First-principles data

[TM] Fe3GaSi2 [P6/mmm, no. 191], (0001) biaxial strain, ε = -1.6%: magnetic moment = 0.0 μB per atom
[LDA] WVS3Te [P3m1, no. 156]: magnetic moment = 0.1 μB per atom
[SCAN] Mo2InGaO6 [Pm]: magnetic moment = 0.3 μB per atom
[LDA] VRhSb [F-43m, no. 216], at p = 5 GPa: magnetic moment = 0.3 μB per atom
[r2SCAN+rVV10] FePt2Ni [P4/mmm, no. 123], +1% equibiaxial strain in (001), other strain components zero: magnetic moment = 1.3 μB per atom
[BLYP] TiAu5 [Cmmm], at 10 GPa: magnetic moment = 0.1 μB per atom
[LDA] ScMn2Si2 [I4/mmm]: magnetic moment = 0.7 μB per atom
[LDA] Cu2FeBr4 [I-42m, no. 121]: magnetic moment = 0.0 μB per atom